DFT results

We ran r²SCAN+rVV10 on ScCuIn2 (I4/mmm) and found that its formation energy is -0.39 eV/atom.
We ran r2SCAN on Ag2InBSe4 (I-4) and found that its volume is 23.5 Å³/atom.
When pyrochlore Cd2Ir2O7 is calculated with r²SCAN+rVV10 (remark: the magnetic order is undecided), the largest atomic moment is 0.44 μB, the magnetisation is 0.08 T, the size of the spin polarisation at Fermi level is 29 % and the lead of parallel spins over the best other order is -3 meV per magnetic atom.
We ran r2SCAN on La2Pt4B (P2_1/m) (no spin) and found that its formation energy is -1.06 eV/atom.
When In on Zn's site in ZnGeO3 (C2/c) is calculated with a hydrogen-like model (on r²SCAN's band mass) (remark: a hydrogen-like estimate), the dopant donor level below the conduction-band bottom, by HSE06 is 0.04 eV and the defect's deepest level by HSE06, from the nearer band edge is 0.04 eV.
We ran RPA, on RPBE's structures on the (0001) surface of hcp Hf (P63/mmc) (sites: 1) and found that its adsorption energy of OH in the RPA is -2.52 eV.
When interstitial Be in IrPt2 (P-3m1) is calculated with r2SCAN, the binding energy of one added Be atom is -0.46 eV, the volume that one added Be atom takes up is 10.3 Å³ and the change of the cell's net moment with one Be atom added is 0.00 μB.
We ran r2SCAN on TiSi (Fm-3m) (no spin) and found that its volume is 16.5 Å³/atom.